Simulation summary

GaCl3 on Si(100)-(2×1) with each dimer atom capped by a single H, coverage 0.85 per nm², reacted: 1 of its Cl on 1 Si, its Ga on 1 Si, inserted into a surface bond, and in the surface 1 Si-Si bond opened by RPBE-D3//r2SCAN+rVV10 (remark: not checked against measurements; counts from the monomer, though the vapour can be largely dimers; other products may be lower) → reaction energy for chemisorption from the gas, with reaction at the surface (negative = exothermic) -0.71 eV
Mo(NMe2)4 adsorbed on amorphous SiO2 with 4.1 F per nm², coverage 0.69 per nm², reacted: 1 of its N on 1 Si, its Mo on 2 O, inserted into a surface bond, and in the surface 1 Si-O bond opened by ωB97M-V//r2SCAN+rVV10 (remark: not checked against measurements; one small patch, and a learned potential made the glass; the surface is metastable, as it has a lower form; other products may be lower) → reaction energy for chemisorption from the gas, with reaction at the surface (negative = exothermic) -1.07 eV